formula; space group; method; result
Sc18Co8Ga4GeSi; #123; r²SCAN; bulk modulus B0 83 GPa
LiAgF4; #14; r2SCAN+rVV10; "density ρ 4.38 g/cm^3; E_compound − E_competing phases 11 meV per atom; cohesion energy 3.27 eV atom⁻¹"